Calculated properties

Calculations on the aqueous cleavage of the Si-N bond of Si(OH)3-NHSiH3 (a cluster model of silicon nitride) by NH3 (3 further explicit waters, etchant at 1 mol/L, associative path) with B3LYP-D4/C-PCM (remark: this method missed its lab check; ωB97M-V's Si-N barriers are far below those from measured etch rates) yield a Gibbs free energy rise ΔG (25 °C, between the two barrier-defining points of ωB97M-V) of 101.9 kJ/mol.
Calculations on a Zn atom (with a share of the trapped electrons; neighbours O at 1.95, 1.98 and 2.13 Å; nearest metal In at 2.72 Å; 1.77 Å from the defect) at an O vacancy (charge 0; the missing O was bonded to 3 In and 1 Zn; nearest metals Zn at 1.8 Å, In at 2.1 Å, In at 2.6 Å, In at 2.7 Å and Ga at 3.1 Å) in amorphous mixed oxide of indium, gallium and zinc in the atomic proportions 4:2:3 with r²SCAN (remark: not checked against measurements; a learned potential made the glass; with the core hole its sign may differ) yield a ΔEB(Zn 1s, initial state) with respect to the pristine-film Zn average of 0.56 eV and a Zn 1s binding energy shift in the initial-state approximation, relative to the same atom without the defect of 0.89 eV.
With GGA-PBEsol, we obtain for a kink site on a step edge running along [010] on the (100) face of TiN (No. 225) (unreconstructed, from the vicinal (21 -1 5) surface with kinks 10.5 Å apart and terraces 8.8 Å wide, the sort of kink that has 0.5 more N atoms than the crystal and its terraces would have) (remark: not checked against measurements) a kink formation energy (chemical potentials midway between the pure elements' limits) of 375 meV.
Calculations on a Ga atom (bonded to 4 O; 3.62 Å from the defect) at an O vacancy (charge +2; the missing O was bonded to 1 In, 1 Ga and 2 Zn; nearest metals Zn at 2.0 Å, Ga at 2.1 Å, Zn at 2.1 Å, In at 2.9 Å and Zn at 3.1 Å) in amorphous InGaZnO4 of low density (4.75 g/cm³) with HSE06 on r2SCAN geometries (remark: such values missed their lab check; a learned potential made the glass) yield a nuclear quadrupole coupling constant C_Q of ⁷¹Ga of -33.7 MHz.
Calculations on Ta3Sn (Pm-3n) (r2SCAN structure) with r2SCAN + spin-orbit coupling + Boltzmann transport with a constant mean free path (remark: the same calculation in r2SCAN missed its lab check) yield a Hall carrier density at 295 K from the absolute value of the average Hall coefficient of 1.81 ×10²² cm⁻³ and a Hall-effect mobility at 295 K per nm of carrier mean free path of 3.13 cm²/Vs.
Calculations on gaseous GaMe2(OSiH3) (name: dimethyl(siloxo)gallium) with ωB97M-V without VV10//ωB97X-D3(BJ) (remark: not checked against measurements) yield a rotationally averaged electronic polarisability in the static limit of 12.4 Å^3.
With r2SCAN+rVV10//rev-vdW-DF2, we obtain for the elementary step Al(C2H5)(CH3)* + * → Al(C2H5)* + CH3* on Al-terminated Al3Ti(110) (remark: this method puts whole depositions too far uphill) an energy change of the surface reaction, each species adsorbed on its own of 0.10 eV.
With ωB97M-V//ωB97X-D3(BJ), we obtain for the gas-phase dissociation Ti(MeCp)I3⁻ → TiI3 + MeCp⁻ (remark: not checked against measurements; far from the other functionals) an energy of dissociation at 0 K of 4.45 eV.
With PBEsol on HSE06 geometries, we obtain for Al on Ti's site in anatase TiO2 (I41/amd) (charge +1, spin 1, about Cs symmetry, nucleus: Al with 6 O at 1.87 to 2.06 Å, part of the defect, 1.98 Å from the atom with the most spin) (remark: a lower, rearranged state exists; the sign means little, as η is near 1) a ²⁷Al nuclear quadrupole coupling constant (NQCC) of 3.44 MHz.
Calculations on silicon-doped InP (F-43m) with a dopant concentration of 7.3×10²⁰ atoms/cm³ (3.7% of the indium replaced) (periodic array of neutral dopants, at the undoped r2SCAN+rVV10 lattice, no spin-orbit coupling) with r²SCAN (remark: not checked against measurements) yield a penetration of the Fermi level into the rigid conduction band of the undoped host filled with as many electrons of 0.949 eV and a D(EF) for rigid bands of the pure host at matched electron density of 4.5e+21 per eV per cm³.
Calculations on HfI4 adsorbed on a full inhibitor layer of bis(dimethylamino)dimethylsilane (bound by SiMe2(NMe2)2 + H* → SiC4H12N* + C2H7N; 1.7 per nm²) on amorphous HfO2 with 6.7 OH per nm² (1.19 nm² cell, gas at 10 Pa) with transition-state theory on HSE06-D3(BJ)//r2SCAN+rVV10 (remark: not checked against measurements; one patch of a glass that a learned potential made; with estimated vibrations) yield a lg θeq for molecular adsorption at 250 °C, with no reactions considered of -5.5.
Calculations on a C atom (in C7H18NSi, which has no bond to the surface; bonded to 2 H and 2 C; one of 2 alike) of reacted trimethyl(pyrrolidino)silane (turned into C7H18NSi (with H from the slab, with no bond to the surface)) on amorphous SiO2 with 4.1 OH per nm² (coverage 0.69 per nm²) with PBEsol ΔSCF on r2SCAN+rVV10 geometries (remark: not checked against measurements; one small patch, and a learned potential made the glass; the surface is metastable, as it has a lower form; other products may be lower) yield a core-level C 1s binding-energy shift (relative to C bonded to 2 H and 2 C in gaseous SiMe3(NC4H8)) of 0.12 eV.
With r2SCAN+rVV10 on r2SCAN geometries, we obtain for cleavage through a sheet of interstitial O in the (111) plane of Cu (Fm-3m) (4.52 O per nm² or 1 per 4 primitive cells of the plane, neutral cell, cut between atomic planes 2.06 Å apart) (remark: not checked against measurements) a change in relaxed ideal work of fracture per O atom (energy at the new surface minus that in the bulk, negative if embrittling) of -1.93 eV, a relative change in relaxed cleavage energy compared with the pristine crystal of -37.6 % and a relaxed cleavage energy (sum over both faces) of 2.32 J/m2.
Calculations on charge-compensated Sr-doped tetragonal ZrO2 (P42/nmc) with Sr on 3.12% of cation sites and vacancies on 1.56% of O sites (stress-free, one quasi-random Zr31SrO63 cell) with GGA-PBEsol (remark: not checked against measurements) yield a shortest axis of the pseudocubic unit cell of 5.087 Å, a middle pseudocubic lattice parameter of 5.088 Å and a longest pseudocubic axis of 5.180 Å.
With DD-PBE0, we obtain for interstitial O in amorphous In-Zn oxide (In:Zn = 2:1) (at a site where it rests at charge 0 as a peroxide ion, with O bonded to In at 2.22 Å, In at 2.25 Å, and O bonded to In at 2.22 Å, In at 2.31 Å, Zn at 2.40 Å, Fermi level at the conduction band minimum, against ½O2) (remark: a learned potential made the glass; not checked against measurements, and a related check on crystals missed; a single hole may be bound too weakly; one site in one model) an E_form, charge state -1 of 0.28 eV.
Calculations on Sn(As) in zinc-blende GaAs (in its lowest form at each charge) with r²SCAN yield a relaxation volume of the defect with charge -1, electron chemical potential at the VBM of 12.7 Å^3, a defect relaxation volume in charge state -1 at EF = E_CBM of -5.0 Å^3, a dΔE_f/dε for (001) in-plane biaxial strain (positive in tension), q = -1, εF = 0 at the VBM of -66 meV/% and a strain sensitivity of the charged-state formation energy at the VBM, q = -1, uniaxial tensile stress along [110], signed per unit tensile strain of -32 meV/%.
With rev-vdW-DF2, we obtain for substitutional Cl at the Si site 4.9 Å below the Ni/Si-terminated NiSi(111) surface (axes b < a < c) a h_Cl above the clean-surface top atomic plane of -4.96 Å, an off-center displacement of Cl of 0.15 Å, a Cl–Ni nearest-neighbour distance of 2.26 Å, a Bader charge on Cl of -0.51 e and a Δr_max (host atoms) of 0.16 Å.
With r2SCAN+rVV10, we obtain for polar orthorhombic (Pca21) ZrO2 with Y on 6.25% of the cation sites and compensating vacancies on 1.56% of the O sites ((111) film at -2% biaxial strain, one quasi-random Zr30Y2O63 cell) an average QTAIM atomic charge of Y of 2.23 e, an average QTAIM atomic charge of Zr of 2.68 e and an average QTAIM atomic charge of O of -1.35 e.
Calculations on a Zn atom (bonded to 5 O; 3.77 Å from the defect) at interstitial H (charge -1; as a hydroxyl; nearest metals In at 2.5 Å, In at 2.7 Å, Ga at 2.8 Å, In at 2.8 Å and In at 2.9 Å) in amorphous mixed oxide of indium, gallium and zinc in the atomic proportions 2:2:1 with r²SCAN (remark: such values missed their lab check; a learned potential made the glass; metals trap two of the electrons, and in HSE06 such forms are almost never as stable as charge +1) yield a ⁶⁷Zn quadrupolar coupling constant C_Q of -29.7 MHz and an asymmetry parameter η of the electric field gradient tensor of 0.63.
Calculations on Ga-doped m-Hf0.5Zr0.5O2 (P21/c), 6.25 cat% Ga, with 1.56% compensating O vacancies (clamped to the polar phase's (001) plane at 0% biaxial strain, in its own lowest orientation, one quasi-random Hf15Zr15Ga2O63 cell) with GGA-PBEsol (remark: not checked against measurements) yield a ΔE relative to the polar Pca2_1 film of -41.8 meV per formula unit.
With optB88-vdW//rev-vdW-DF2, we obtain for atomic H adsorbed on Al-terminated θ-CuAl2(001) precovered with 2.2 acac per nm² (1.83 nm² cell, acac: acetylacetonate) (remark: the same calculation in rev-vdW-DF2 missed its lab check on clean surfaces; the layer has a lower arrangement that the search missed) an E_f [reference species: H2(g)] of -0.32 eV.
With HSE06 on r2SCAN+rVV10 geometries, we obtain for B3-type ZnO with Sr at 8.33% cation-site occupancy (stress-free, one quasi-random Zn44Sr4O48 cell) (remark: not checked against measurements) a relative energy with respect to the wurtzite phase of 27.3 meV per formula unit.
Calculations on N adatom on free-standing monolayer black phosphorus with HSE (remark: the same atoms are lower as another defect; not checked against measurements) yield a binding energy of the free neutral atom to the sheet (positive if bound) of 3.17 eV.
Calculations on the reaction O-H* + SiMe2Cl2 → O-SiMe2Cl* + HCl (SiMe2Cl2 = dichlorodimethylsilane) on non-crystalline Al2O3 with 7.2 surface OH groups per square nanometer (1.11 nm² cell, gas at 10 Pa) with transition-state theory on HSE06-D3(BJ)//r2SCAN+rVV10 (remark: r2SCAN+rVV10 missed its lab check on sticking probabilities; one patch of a glass that a learned potential made; the adsorbed product is no minimum; the slab has a lower form) yield a log10 of the net rate per site in s⁻¹ at 150 °C, ignoring competing reactions of 4.4, a log10 of the net rate per site in s⁻¹ at 250 °C, ignoring competing reactions of 4.3, a log10 of the net rate per site in s⁻¹ at 350 °C, ignoring competing reactions of 4.3 and a log10 of the net rate per site in s⁻¹ at 450 °C, ignoring competing reactions of 4.2.
With HSE06 on r2SCAN geometries, we obtain for an O atom (bonded to 2 In and 2 Zn at 1.95 to 2.36 Å) in amorphous In-Zn oxide (In:Zn = 1:2) (defect-free, quenched sample 1) (remark: such values missed their lab check; a learned potential made the glass; the sign means little, as η is near 1) a NQCC C_Q for ¹⁷O of -1.35 MHz.
Calculations on an ordered alloy with Mg on 1 of 16 Si sites in Si (Fd-3m) (neutral Si15Mg cell of symmetry F-43m, in tension along [111], other stresses relaxed) with r²SCAN yield a true tensile stress at 1% strain of 1.08 GPa, a true tensile stress at 2.5% strain of 2.47 GPa, a true tensile stress at 5% strain of 4.96 GPa, a true tensile stress at 7.5% strain of 8.10 GPa, a true tensile stress at 10% strain of 11.1 GPa and a true tensile stress at 12.5% strain of 13.6 GPa.
With BEEF-vdW on rescaled rev-vdW-DF2 geometries, we obtain for As in place of one W atom 4.6 Å below the W(100) surface (remark: the same calculation in rev-vdW-DF2 missed its lab check on pure metals) a ΔE for host + AsH3(g) → host with As in place of one W + 3/2 H2(g) + W(s) of 1.50 eV.
With rev-vdW-DF2, we obtain for CO adsorbed on the mixed cobalt/silicon-terminated (100) face of CoSi already covered with 8.5 SiCl species per square nanometer (1.17 nm² cell) (remark: this method missed its lab check on clean surfaces; the layer rearranges into a higher form than its reference, and a lower one may exist; the search may have missed a lower arrangement of the layer) an adsorption energy, with more negative values meaning stronger binding of -1.33 eV and a change in adsorption energy relative to the clean surface (positive = weaker binding) of 0.76 eV.
With r²SCAN, we obtain for Pca2₁ Hf0.5Zr0.5O2 with Ca on 6.25% and Nb on 12.5% of the cation sites (stress-free, one quasi-random Hf13Zr13Nb4Ca2O64 cell, single domain, axis 1 the long one and 3 along the polarization as counted from fluorite) (remark: not checked against measurements) an elastic constant C44 of 81 GPa, an elastic constant C55 of 77 GPa and an elastic constant C66 of 117 GPa.
With PBE0-D3(BJ), we obtain for gaseous Ti(OMe)3(OEt) a d_min(Ti-O), central atom to ligand of 1.785 Å, a longest Ti–O distance from central atom to ligand of 1.793 Å, a partial charge on the central Ti from IAO population analysis of 1.50 e and a net atomic charge of the central titanium atom by Bader partitioning of 2.32 e.
With PBE0-D3(BJ)//ωB97X-D3(BJ), we obtain for I⁻ production by DEA to gas-phase TaI4 with TaI3 as the neutral fragment (remark: not checked against measurements; a ground state's spin is unsure) a thermochemical threshold at 0 K of 0.21 eV.
Calculations on gaseous MoO(NH2) (name: amidooxomolybdenum) with ωB97X-D3(BJ) yield a zero-point energy of 0.749 eV, a lowest harmonic vibrational frequency of 210 1/cm and a highest harmonic frequency ω_max of 3661 1/cm.